Calculated properties

underdense amorphous InGaZnO4 of density 5.24 g/cm³, Zn atom (neighbours O at 1.88, 1.90 and 1.91 Å; nearest metal Zn at 2.79 Å; 2.65 Å from the defect) at an O vacancy (charge +2; the missing O was bonded to 1 In, 1 Ga and 1 Zn; nearest metals In at 2.2 Å, Zn at 2.7 Å, Ga at 2.8 Å, Zn at 3.0 Å and Zn at 3.2 Å) by HSE06 ΔSCF on r2SCAN geometries (remark: not checked against measurements; a learned potential made the glass; without the cell's charged background, about 0.2 eV higher per unit of positive charge) => Zn 2p core-level shift (CLS) from the mean Zn binding energy in the pristine film 0.24 eV